formula, symmetry, case, theory, remark, result, measured
AgAl8, "P-3m1, trigonal", spin-orbit: if heavy, DFT-r2SCAN, -, "ω_log 25.6 meV; λ × mean-squared phonon energy from r2SCAN (SOC correction included, if any) 290 meV²", -
brannerite-type zinc metavanadate, -, -, r2SCAN+U, -, density ρ 4.37 g/cm^3; energy above the lowest-energy combination of other phases 5 meV/atom, "ZnV2O6 (C2): density 4.38 g/cm³ (single crystal, X-ray density)"
AlB2-type MnB2, P6/mmm, -, DFT-r2SCAN, -, largest atomic magnetic moment 2.90 Bohr magnetons; μ_0M 0.00 T; abs((N_↑ − N_↓)/(N_↑ + N_↓)) at E_F 0.00 %; energy by which FM order is favored over the best competing order -212 meV per magnetic atom, "ordered moment 2.6 μB (for Mn, 77 K), saturation moment per atom 0.0833 μB (AlB2 type, bulk magnetic measurements)"
CaAl2As2, R-3m, -, Boltzmann equation in r2SCAN, -, "proportion of κ_L due to wave-like phonon tunnelling at 300 K (Boltzmann equation, r2SCAN) 0.80 %; r2SCAN Boltzmann-transport lattice thermal conductivity anisotropy (highest/lowest direction) at 300 K 1.18; lattice thermal conductivity along the least conductive direction at 300 K (BTE, r2SCAN) 12.48 W m-1 K-1; mean relative phonon linewidth at 300 K (BTE, r2SCAN) 0.76 %; lattice thermal conductivity (κ_xx + κ_yy + κ_zz)/3 at 300 K in r2SCAN 14.0 W m-1 K-1", -
Mn5Ni8Sn3, "R-3m, rhombohedral", -, DFT-r2SCAN, -, elastic shear modulus 40 GPa; Young's modulus 109 GPa, -
Mn2Pd4GaSb, "P4/mmm, tetragonal", -, DFT-r2SCAN, -, density ρ 9.66 g/cm^3; energy above the lowest-energy combination of other phases 39 meV/atom; cohesion energy 4.05 eV per atom; DOS at the Fermi level 0.35 per eV per atom, -
Zr8C3O2, R-3m, -, DFT-r2SCAN, -, volume per atom 15.4 Å3/atom, -
V3MoO6, "R32, rhombohedral", temperature: 300, Boltzmann equation in r2SCAN, without scattering by electrons or spins, "lattice thermal conductivity (κ_xx + κ_yy + κ_zz)/3 at 300 K in r2SCAN 11.46 W m-1 K-1; lattice thermal conductivity along the least conductive direction at 300 K (BTE, r2SCAN) 9.06 W m-1 K-1; r2SCAN Boltzmann-transport lattice thermal conductivity anisotropy (highest/lowest direction) at 300 K 1.80", -
C54 titanium digermanide, "Fddd, orthorhombic", -, DFT-r2SCAN, -, elastic shear modulus 92 GPa; Young's modulus 221 GPa, -
SiS2, P42/nmc, -, r2SCAN+rVV10, -, computed min. direct gap 2.30 eV, -
Sr2Ag3, "Cmcm, orthorhombic", -, DFT-r2SCAN, -, net magnetization 0.00 μ_B/atom, -
ZrCu4Ag, "F-43m, cubic", gap: HSE06, "Meep, on r2SCAN", -, two-pitch best-focus delta of the mask 12.7 nm; contrast for dense lines and spaces on the mask 93.4 %, -